According to HSE06+D3(BJ), a sheet of SbVS4 [C2/m] (1 layer) (remark: doubtful) has a computed band gap of 0.34 eV. According to r2SCAN+rVV10, the (010) AlBN2 surface [Pc] (d_slab = 11.3 Å) has a computed band gap of 3.41 eV. According to r²SCAN, the (010) ordered PbS0.2Se0.4Te0.4 surface [C2/m] (d_slab = 8.8 Å) has a computed band gap of 1.35 eV. According to HSE, the (100) MnCoNi2 surface [I4/mmm] (d_slab = 5.2 Å) has a computed band gap of 0.00 eV. According to rVV10, UHg2 [P6/mmm] has a computed band gap of 0.00 eV. According to HSE, the (100) Li2PtF6 surface [P42/mnm] (d_slab = 9.3 Å) has a computed band gap of 1.07 eV. According to HSE, TaNbSi [Fmmm] has a computed band gap of 0.00 eV. According to HSE, MgCd2S2Se [Cm] has a computed band gap of 2.59 eV. At the HSE06+D3(BJ) level, Sc4C2F3 [P-3m1] shows a computed band gap of 0.00 eV. According to HSE, CaPbMo2O8 [I-4] has a computed band gap of 4.11 eV. According to GGA-PBEsol, a (110) film of Pd4AuCu (about 12 Å thick, with Li for the outermost Au) has a computed band gap of 0.00 eV. According to r²SCAN, the (10-10) CsMo3S3 surface [P63/m] (d_slab = 8.0 Å) has a computed band gap of 0.00 eV. At the r²SCAN level, ordered Sn3.5Ge0.5Si3C [Pm] shows a computed band gap of 0.00 eV. At the HISS level, Cu2TeBr6 [R-3] shows a computed band gap of 2.85 eV. At the HSE level, Au2Ag3Cu2 [Cmmm] shows a computed band gap of 0.00 eV. At the MS-PBEl level, the (110) Ca2LaY surface [P4mm] (d_slab = 5.3 Å) shows a computed band gap of 0.00 eV. At the DSH level, K2C4N4IBr [C2/m] shows a computed band gap of 8.15 eV. According to r2SCAN+SOC, the (100) VTaC2 surface [C2/m] (d_slab = 12.9 Å) has a computed band gap of 0.00 eV. According to HSE12s+SOC, the (10-10) NbAuSe2 surface [P63/mmc] (d_slab = 8.9 Å) has a computed band gap of 0.00 eV. According to HSE, the (100) Na2TlNbO4 surface [I-42m] (d_slab = 14.7 Å) has a computed band gap of 3.70 eV. According to HSE, the (100) Fr2VOF5 surface [I4mm] (d_slab = 6.3 Å) has a computed band gap of 5.04 eV. At the HSE level, the (100) Nb3WMo2 surface [Cmmm] (d_slab = 4.5 Å) shows a computed band gap of 0.00 eV. At the HISS level, the (100) Fr2TaOCl5 surface [I4mm] (d_slab = 3.5 Å) shows a computed band gap of 4.90 eV. According to HSE, the (100) BaZn2Bi2 surface [I4/mmm] (d_slab = 10.0 Å) has a computed band gap of 0.00 eV.